crystal	symmetry	system	functional	result
ilmenite sodium niobate	-	temperature: 300, carriers: holes, doping: 19	r²SCAN	best-to-worst-axis S²σ ratio at 300 K from AMSET, at the hole concentration that maximises the best-axis S²σ 5.1; figure of merit zT at 300 K and optimal hole doping, using an assumed value of κl 0.73; hole deformation potential 1.8 eV; optical dielectric constant (AMSET input) 3.7; AMSET input static dielectric constant ε0 14.1; effective POP energy 64 meV
Ta2Pd3Se8	Pbam	temperature: 300, carriers: holes, doping: 19	r²SCAN	best-to-worst-axis S²σ ratio at 300 K from AMSET, at the hole concentration that maximises the best-axis S²σ 52.3; figure of merit zT at 300 K and optimal hole doping, using an assumed value of κl 0.19; hole deformation potential 1.6 eV; optical dielectric constant (AMSET input) 11.9; AMSET input static dielectric constant ε0 13.7; effective POP energy 15 meV
Be1 Hg1 S2	#122	temperature: 300, carriers: holes, doping: 19	r²SCAN	best-to-worst-axis S²σ ratio at 300 K from AMSET, at the hole concentration that maximises the best-axis S²σ 1.2; figure of merit zT at 300 K and optimal hole doping, using an assumed value of κl 0.28; hole deformation potential 1.2 eV; optical dielectric constant (AMSET input) 6.7; AMSET input static dielectric constant ε0 14.9
wurtzite-stannite Cu2CdGeS4	Pmn21	temperature: 300, carriers: holes, doping: 19	r²SCAN	best-to-worst-axis S²σ ratio at 300 K from AMSET, at the hole concentration that maximises the best-axis S²σ 1.9; figure of merit zT at 300 K and optimal hole doping, using an assumed value of κl 0.15; hole deformation potential 1.7 eV; optical dielectric constant (AMSET input) 7.9; AMSET input static dielectric constant ε0 10.3; effective POP energy 30 meV
ordered Cd₀.₂₅Zn₀.₇₅S	#215	temperature: 300, carriers: holes, doping: 19	r²SCAN	best-to-worst-axis S²σ ratio at 300 K from AMSET, at the hole concentration that maximises the best-axis S²σ 1.0; figure of merit zT at 300 K and optimal hole doping, using an assumed value of κl 0.51; hole deformation potential 1.9 eV; optical dielectric constant (AMSET input) 5.5; AMSET input static dielectric constant ε0 8.8
In2 O6 Sn1 Zn1	#146	temperature: 300, carriers: holes, doping: 19	r²SCAN	best-to-worst-axis S²σ ratio at 300 K from AMSET, at the hole concentration that maximises the best-axis S²σ 1.1; figure of merit zT at 300 K and optimal hole doping, using an assumed value of κl 0.17; hole deformation potential 1.1 eV; optical dielectric constant (AMSET input) 4.4; AMSET input static dielectric constant ε0 13.3
Ba2 Cu1 O4 Sc1	#123	temperature: 300, carriers: holes, doping: 19	r2SCAN+U	best-to-worst-axis S²σ ratio at 300 K from AMSET, at the hole concentration that maximises the best-axis S²σ 4.1; figure of merit zT at 300 K and optimal hole doping, using an assumed value of κl 0.10; hole deformation potential 1.8 eV; optical dielectric constant (AMSET input) 4.3; AMSET input static dielectric constant ε0 18.2